Hf₂OsIn in P4/mmm, using the Hf₂FeIn cell parameters | SCAN | theoretical band gap: 0.00 eV
Al₂TiO₅ in Pnnm, at 20 gigapascals | MS2 | theoretical band gap: 4.29 eV
LaGaAsBi in C222₁, using the LaGaSbBi cell parameters | WC | theoretical band gap: 0.00 eV
C₃H₅NTe₂ in P1̄, at 2 gigapascals | PBEsol0 | theoretical band gap: 3.17 eV
RbTl₃I₄ in Cmmm | evGW@r2SCAN | theoretical band gap: 4.38 eV
HfPt₂Se₅Te in P3m1, (0001) plane strained biaxially by -0.75% | HSE06 | theoretical band gap: 0.00 eV
Al₃MoRu₂ in P4/mmm | HSE06 | theoretical band gap: 0.00 eV
Be3CdHg3S7 in R3m, -0.5% uniaxial strain along [0001] | HSE06 | theoretical band gap: 1.26 eV
2H-TaS₂ in P6₃/mmc | HSE06+D3(BJ) | theoretical band gap: 0.00 eV
Ti₂TaMoC₃ in P1̄ | HSE06 | theoretical band gap: 0.00 eV
WAu₅ in P6̄2m | v2-sregTM | theoretical band gap: 0.00 eV
RhNiPt₂Al₄ in Imm2, uniaxially strained by -0.8% along [010] | r²SCAN | theoretical band gap: 0.00 eV
In₃Al₂As₂Sb₃ in R3m, (0001) plane strained biaxially by -2% | vdW-DF-C09 | theoretical band gap: 0.00 eV
ScCl₃ in P2₁/c, at 8 gigapascals | DD-r2SCANH | theoretical band gap: 4.55 eV
Ta₄Co₃Ir₃Al₆ in C2 | PBEsol | theoretical band gap: 0.00 eV
Nb2FeNi9 in P4/mmm, on the lattice of Zr2FeNi9 | PBEsol | theoretical band gap: 0.00 eV